* 4H-silicon carbide, rhodium at the silicon position (Rh_Si), 4H polytype, charge -2, spin 3/2, on the hexagonal site of Si, about C3v symmetry, nucleus: Si with 4 C at 1.83 to 1.90 Å, 3.08 Å from the atom with the most spin, mean of 3 alike: r2SCAN on HSE06 geometries (remark: the isotropic part lacks core polarization) isotropic part of the ²⁹Si hyperfine tensor -3.47 MHz, silicon-29 dipolar hyperfine coupling constant (A∥ − A_iso)/2 0.17 MHz